Simulation summary

isolated neutral Li–Mg atom pair, lowest electronic state found, classical scattering, repulsive part of the potential, vs. center-of-mass energy; scalar-relativistic PBE0 (remark: not checked against measurements); diffusion cross-section Q⁽¹⁾ at E = 100 eV 1.31 Å²; diffusion cross-section Q⁽¹⁾ at E = 300 eV 0.592 Å²; diffusion cross-section Q⁽¹⁾ at E = 1000 eV 0.184 Å²; diffusion cross-section Q⁽¹⁾ at E = 3000 eV 0.0557 Å²
isolated neutral Mg–Tc atom pair, lowest electronic state found, classical scattering, repulsive part of the potential, vs. center-of-mass energy; scalar-relativistic CCSD(T) (remark: not checked against measurements; less sure, as one determinant describes the pair poorly); diffusion cross-section Q⁽¹⁾ at E = 100 eV 3.61 Å²; diffusion cross-section Q⁽¹⁾ at E = 300 eV 2.09 Å²; diffusion cross-section Q⁽¹⁾ at E = 1000 eV 1.01 Å²; diffusion cross-section Q⁽¹⁾ at E = 3000 eV 0.481 Å²
isolated neutral O–Mg atom pair, lowest electronic state found, classical scattering, repulsive part of the potential, vs. center-of-mass energy; scalar-relativistic r²SCAN (remark: not checked against measurements); diffusion cross-section Q⁽¹⁾ at E = 100 eV 1.85 Å²; diffusion cross-section Q⁽¹⁾ at E = 300 eV 0.927 Å²; diffusion cross-section Q⁽¹⁾ at E = 1000 eV 0.401 Å²; diffusion cross-section Q⁽¹⁾ at E = 3000 eV 0.152 Å²
isolated neutral S–Te atom pair, lowest electronic state found, classical scattering, repulsive part of the potential, vs. center-of-mass energy; scalar-relativistic CCSD(T) (remark: not checked against measurements); diffusion cross-section Q⁽¹⁾ at E = 100 eV 4.46 Å²; diffusion cross-section Q⁽¹⁾ at E = 300 eV 2.63 Å²; diffusion cross-section Q⁽¹⁾ at E = 1000 eV 1.35 Å²
isolated neutral Si–Ni atom pair, lowest electronic state found, classical scattering, repulsive part of the potential, vs. center-of-mass energy; scalar-relativistic r²SCAN (remark: not checked against measurements); diffusion cross-section Q⁽¹⁾ at E = 100 eV 2.79 Å²; diffusion cross-section Q⁽¹⁾ at E = 300 eV 1.73 Å²; diffusion cross-section Q⁽¹⁾ at E = 1000 eV 0.862 Å²; diffusion cross-section Q⁽¹⁾ at E = 3000 eV 0.400 Å²
isolated neutral Br–Tc atom pair, lowest electronic state found, classical scattering, repulsive part of the potential, vs. center-of-mass energy; scalar-relativistic PBE0 (remark: not checked against measurements); diffusion cross-section Q⁽¹⁾ at E = 100 eV 4.63 Å²; diffusion cross-section Q⁽¹⁾ at E = 300 eV 2.95 Å²; diffusion cross-section Q⁽¹⁾ at E = 1000 eV 1.59 Å²; diffusion cross-section Q⁽¹⁾ at E = 3000 eV 0.835 Å²
isolated neutral O–La atom pair, lowest electronic state found, classical scattering, repulsive part of the potential, vs. center-of-mass energy; scalar-relativistic LDA (remark: not checked against measurements; the basis may hold a barely bound electron too tightly); diffusion cross-section Q⁽¹⁾ at E = 3000 eV 0.428 Å²
isolated neutral P–Cr atom pair, lowest electronic state found, classical scattering, repulsive part of the potential, vs. center-of-mass energy; scalar-relativistic PBE0 (remark: not checked against measurements); diffusion cross-section Q⁽¹⁾ at E = 100 eV 3.05 Å²; diffusion cross-section Q⁽¹⁾ at E = 300 eV 1.83 Å²; diffusion cross-section Q⁽¹⁾ at E = 1000 eV 0.864 Å²; diffusion cross-section Q⁽¹⁾ at E = 3000 eV 0.388 Å²
isolated neutral Cl–Ca atom pair, lowest electronic state found, classical scattering, repulsive part of the potential, vs. center-of-mass energy; scalar-relativistic ωB97M-V (remark: not checked against measurements); diffusion cross-section Q⁽¹⁾ at E = 100 eV 3.53 Å²; diffusion cross-section Q⁽¹⁾ at E = 300 eV 2.01 Å²; diffusion cross-section Q⁽¹⁾ at E = 1000 eV 0.902 Å²; diffusion cross-section Q⁽¹⁾ at E = 3000 eV 0.391 Å²
isolated neutral Na–S atom pair, lowest electronic state found, classical scattering, repulsive part of the potential, vs. center-of-mass energy; scalar-relativistic Hartree-Fock (remark: not checked against measurements); diffusion cross-section Q⁽¹⁾ at E = 100 eV 2.48 Å²; diffusion cross-section Q⁽¹⁾ at E = 300 eV 1.36 Å²; diffusion cross-section Q⁽¹⁾ at E = 1000 eV 0.624 Å²; diffusion cross-section Q⁽¹⁾ at E = 3000 eV 0.246 Å²
Ge–Ge pair (neutral atoms, isolated), lowest electronic state found, classical scattering, repulsive part of the potential, vs. center-of-mass energy; scalar-relativistic PBE0 (remark: not checked against measurements); diffusion cross-section Q⁽¹⁾ at E = 100 eV 3.68 Å²; diffusion cross-section Q⁽¹⁾ at E = 300 eV 2.34 Å²; diffusion cross-section Q⁽¹⁾ at E = 1000 eV 1.32 Å²; diffusion cross-section Q⁽¹⁾ at E = 3000 eV 0.678 Å²
an isolated pair of neutral Nb and Te atoms, lowest electronic state found, classical scattering by the repulsive part of the potential, by centre-of-mass energy; scalar-relativistic ωB97M-V (remark: not checked against measurements); diffusion cross-section Q⁽¹⁾ at E = 100 eV 5.60 Å²; diffusion cross-section Q⁽¹⁾ at E = 300 eV 3.48 Å²; diffusion cross-section Q⁽¹⁾ at E = 1000 eV 1.90 Å²; diffusion cross-section Q⁽¹⁾ at E = 3000 eV 1.03 Å²
an isolated pair of neutral Fe and Pt atoms, lowest electronic state found, classical scattering by the repulsive part of the potential, by centre-of-mass energy; scalar-relativistic CCSD(T) (remark: not checked against measurements; less sure, as one determinant describes the pair poorly); diffusion cross-section Q⁽¹⁾ at E = 100 eV 4.18 Å²
an isolated pair of neutral Br atoms, lowest electronic state found, classical scattering by the repulsive part of the potential, by centre-of-mass energy; scalar-relativistic PBE0 (remark: not checked against measurements); diffusion cross-section Q⁽¹⁾ at E = 100 eV 4.48 Å²; diffusion cross-section Q⁽¹⁾ at E = 300 eV 2.73 Å²; diffusion cross-section Q⁽¹⁾ at E = 1000 eV 1.45 Å²; diffusion cross-section Q⁽¹⁾ at E = 3000 eV 0.763 Å²
isolated neutral Ga–Sr atom pair, lowest electronic state found, classical scattering, repulsive part of the potential, vs. center-of-mass energy; scalar-relativistic Hartree-Fock (remark: not checked against measurements); diffusion cross-section Q⁽¹⁾ at E = 100 eV 4.42 Å²; diffusion cross-section Q⁽¹⁾ at E = 300 eV 2.60 Å²; diffusion cross-section Q⁽¹⁾ at E = 1000 eV 1.41 Å²; diffusion cross-section Q⁽¹⁾ at E = 3000 eV 0.745 Å²
isolated neutral Br–Au atom pair, lowest electronic state found, classical scattering, repulsive part of the potential, vs. center-of-mass energy; scalar-relativistic CCSD(T) (remark: not checked against measurements); diffusion cross-section Q⁽¹⁾ at E = 100 eV 4.93 Å²; diffusion cross-section Q⁽¹⁾ at E = 300 eV 3.25 Å²
isolated neutral Hf–Au atom pair, lowest electronic state found, classical scattering, repulsive part of the potential, vs. center-of-mass energy; scalar-relativistic LDA (remark: not checked against measurements); diffusion cross-section Q⁽¹⁾ at E = 100 eV 5.33 Å²; diffusion cross-section Q⁽¹⁾ at E = 300 eV 3.59 Å²; diffusion cross-section Q⁽¹⁾ at E = 1000 eV 2.18 Å²; diffusion cross-section Q⁽¹⁾ at E = 3000 eV 1.29 Å²
isolated neutral Sc–Tc atom pair, lowest electronic state found, classical scattering, repulsive part of the potential, vs. center-of-mass energy; scalar-relativistic ωB97M-V (remark: not checked against measurements); diffusion cross-section Q⁽¹⁾ at E = 100 eV 3.67 Å²; diffusion cross-section Q⁽¹⁾ at E = 300 eV 2.37 Å²; diffusion cross-section Q⁽¹⁾ at E = 1000 eV 1.32 Å²; diffusion cross-section Q⁽¹⁾ at E = 3000 eV 0.661 Å²
an isolated pair of neutral Zr and La atoms, lowest electronic state found, classical scattering by the repulsive part of the potential, by centre-of-mass energy; scalar-relativistic PBE0 (remark: not checked against measurements); diffusion cross-section Q⁽¹⁾ at E = 100 eV 5.52 Å²; diffusion cross-section Q⁽¹⁾ at E = 300 eV 3.53 Å²; diffusion cross-section Q⁽¹⁾ at E = 1000 eV 1.92 Å²; diffusion cross-section Q⁽¹⁾ at E = 3000 eV 1.04 Å²
isolated neutral Co–Br atom pair, lowest electronic state found, classical scattering, repulsive part of the potential, vs. center-of-mass energy; scalar-relativistic MP2 (remark: not checked against measurements); diffusion cross-section Q⁽¹⁾ at E = 100 eV 3.64 Å²; diffusion cross-section Q⁽¹⁾ at E = 300 eV 2.32 Å²; diffusion cross-section Q⁽¹⁾ at E = 1000 eV 1.28 Å²
isolated neutral Ar–Pd atom pair, lowest electronic state found, classical scattering, repulsive part of the potential, vs. center-of-mass energy; scalar-relativistic ωB97M-V (remark: not checked against measurements); diffusion cross-section Q⁽¹⁾ at E = 100 eV 3.89 Å²; diffusion cross-section Q⁽¹⁾ at E = 300 eV 2.40 Å²; diffusion cross-section Q⁽¹⁾ at E = 1000 eV 1.30 Å²; diffusion cross-section Q⁽¹⁾ at E = 3000 eV 0.638 Å²
isolated neutral As–Cs atom pair, lowest electronic state found, classical scattering, repulsive part of the potential, vs. center-of-mass energy; scalar-relativistic r²SCAN (remark: not checked against measurements); diffusion cross-section Q⁽¹⁾ at E = 100 eV 5.26 Å²; diffusion cross-section Q⁽¹⁾ at E = 300 eV 3.22 Å²; diffusion cross-section Q⁽¹⁾ at E = 1000 eV 1.76 Å²; diffusion cross-section Q⁽¹⁾ at E = 3000 eV 0.917 Å²
an isolated pair of neutral Ga and Bi atoms, lowest electronic state found, classical scattering by the repulsive part of the potential, by centre-of-mass energy; scalar-relativistic ωB97M-V (remark: not checked against measurements); diffusion cross-section Q⁽¹⁾ at E = 100 eV 4.86 Å²; diffusion cross-section Q⁽¹⁾ at E = 300 eV 3.18 Å²; diffusion cross-section Q⁽¹⁾ at E = 1000 eV 1.82 Å²; diffusion cross-section Q⁽¹⁾ at E = 3000 eV 1.00 Å²
isolated neutral Ne–Zn atom pair, lowest electronic state found, classical scattering, repulsive part of the potential, vs. center-of-mass energy; scalar-relativistic LDA (remark: not checked against measurements); diffusion cross-section Q⁽¹⁾ at E = 100 eV 2.64 Å²; diffusion cross-section Q⁽¹⁾ at E = 300 eV 1.53 Å²; diffusion cross-section Q⁽¹⁾ at E = 1000 eV 0.718 Å²; diffusion cross-section Q⁽¹⁾ at E = 3000 eV 0.330 Å²
an isolated pair of neutral Cu and Br atoms, lowest electronic state found, classical scattering by the repulsive part of the potential, by centre-of-mass energy; scalar-relativistic LDA (remark: not checked against measurements); diffusion cross-section Q⁽¹⁾ at E = 100 eV 3.60 Å²; diffusion cross-section Q⁽¹⁾ at E = 300 eV 2.32 Å²; diffusion cross-section Q⁽¹⁾ at E = 1000 eV 1.32 Å²; diffusion cross-section Q⁽¹⁾ at E = 3000 eV 0.676 Å²
isolated neutral K–Fe atom pair, lowest electronic state found, classical scattering, repulsive part of the potential, vs. center-of-mass energy; scalar-relativistic PBE0 (remark: not checked against measurements); diffusion cross-section Q⁽¹⁾ at E = 100 eV 3.07 Å²; diffusion cross-section Q⁽¹⁾ at E = 300 eV 1.81 Å²; diffusion cross-section Q⁽¹⁾ at E = 1000 eV 0.965 Å²; diffusion cross-section Q⁽¹⁾ at E = 3000 eV 0.461 Å²
an isolated pair of neutral B and Sn atoms, lowest electronic state found, classical scattering by the repulsive part of the potential, by centre-of-mass energy; scalar-relativistic Hartree-Fock (remark: not checked against measurements); diffusion cross-section Q⁽¹⁾ at E = 100 eV 2.68 Å²; diffusion cross-section Q⁽¹⁾ at E = 300 eV 1.48 Å²; diffusion cross-section Q⁽¹⁾ at E = 1000 eV 0.686 Å²; diffusion cross-section Q⁽¹⁾ at E = 3000 eV 0.290 Å²
isolated neutral Te–Hf atom pair, lowest electronic state found, classical scattering, repulsive part of the potential, vs. center-of-mass energy; scalar-relativistic PBE0 (remark: not checked against measurements); diffusion cross-section Q⁽¹⁾ at E = 100 eV 5.73 Å²; diffusion cross-section Q⁽¹⁾ at E = 300 eV 3.66 Å²; diffusion cross-section Q⁽¹⁾ at E = 1000 eV 2.07 Å²; diffusion cross-section Q⁽¹⁾ at E = 3000 eV 1.16 Å²
isolated neutral Cs–Os atom pair, lowest electronic state found, classical scattering, repulsive part of the potential, vs. center-of-mass energy; scalar-relativistic MP2 (remark: not checked against measurements; less sure, as one determinant describes the pair poorly); diffusion cross-section Q⁽¹⁾ at E = 300 eV 3.83 Å²; diffusion cross-section Q⁽¹⁾ at E = 1000 eV 2.23 Å²; diffusion cross-section Q⁽¹⁾ at E = 3000 eV 1.25 Å²
isolated neutral In–Pt atom pair, lowest electronic state found, classical scattering, repulsive part of the potential, vs. center-of-mass energy; scalar-relativistic ωB97M-V (remark: not checked against measurements); diffusion cross-section Q⁽¹⁾ at E = 100 eV 5.64 Å²; diffusion cross-section Q⁽¹⁾ at E = 300 eV 3.71 Å²; diffusion cross-section Q⁽¹⁾ at E = 1000 eV 2.14 Å²; diffusion cross-section Q⁽¹⁾ at E = 3000 eV 1.21 Å²
an isolated pair of neutral Y and Ag atoms, lowest electronic state found, classical scattering by the repulsive part of the potential, by centre-of-mass energy; scalar-relativistic r²SCAN (remark: not checked against measurements); diffusion cross-section Q⁽¹⁾ at E = 100 eV 4.79 Å²; diffusion cross-section Q⁽¹⁾ at E = 300 eV 3.08 Å²; diffusion cross-section Q⁽¹⁾ at E = 1000 eV 1.78 Å²; diffusion cross-section Q⁽¹⁾ at E = 3000 eV 0.941 Å²
isolated neutral Na–Cr atom pair, lowest electronic state found, classical scattering, repulsive part of the potential, vs. center-of-mass energy; scalar-relativistic ωB97M-V (remark: not checked against measurements); diffusion cross-section Q⁽¹⁾ at E = 100 eV 2.85 Å²; diffusion cross-section Q⁽¹⁾ at E = 300 eV 1.51 Å²; diffusion cross-section Q⁽¹⁾ at E = 1000 eV 0.693 Å²; diffusion cross-section Q⁽¹⁾ at E = 3000 eV 0.313 Å²